Task: estimate the PBEsol ΔSCF on r2SCAN+rVV10 geometries result for a surface Si atom (bonded to 3 O, and to O of the adsorbate; 1.4 Å below the adsorbate-free surface's top heavy atom) beside adsorbed atomic O on α-cristobalite SiO2(101) with 4.9 single silanols per nm² (coverage 0.61 per nm²) (remark: its lab check passed, but had no case like this; at best metastable, as a reacted form is lower; a bond of the surface opens).
Answer: Si 2p3/2 binding energy (referenced to the vacuum level of the adsorbate-free surface, calibrated to one measured line) 108.14 eV and XPS chemical shift of Si 2p3/2 from the substrate component -0.26 eV

Task: estimate the HSE06 ΔSCF on r2SCAN+rVV10 geometries result for a surface Si atom (bonded to H and 2 Si, and to C of the adsorbate; 0.1 Å above the adsorbate-free surface's top heavy atom) beside reacted ZnMe2 (split into CH3Zn (on Si) and CH3 (on Si)) on Si(100)-(2×1):H with H–Si–Si–H dimers (0.85 nm⁻² coverage) (remark: its lab check passed, but had no case like this; other products may be lower).
Answer: Si 2p3/2 binding energy (referenced to the vacuum level of the adsorbate-free surface, calibrated to one measured line) 104.41 eV and XPS chemical shift of Si 2p3/2 from the substrate component 0.50 eV